Calculated properties

formula  symmetry  method  density [g/cm³]  mean distance to the nearest neighbour [Å]  lattice constant a [Å]  lattice constant b [Å]  lattice constant c [Å]  mean distance from the Y site to its 4 nearest neighbours [Å]
YIn₃AlN₅  Imm2  hybrid DFT (HSE06)  5.950  2.103  3.487  3.487  24.35  2.225